{"compound": "low-density a-InGaZnO4 model with ρ = 5.53 g·cm⁻³", "system": "In atom (bonded to 5 O; 2.46 Å from the defect) at an O vacancy (charge +2; the missing O was bonded to 1 In, 1 Ga and 2 Zn; nearest metals Ga at 2.4 Å, In at 2.5 Å, Zn at 2.5 Å, Zn at 2.8 Å and Ga at 3.2 Å)", "method": "HSE06 on r2SCAN geometries", "remark": "such values missed their lab check, which had only other elements; a learned potential made the glass", "quadrupole coupling constant C_Q of ¹¹⁵In [MHz]": -405}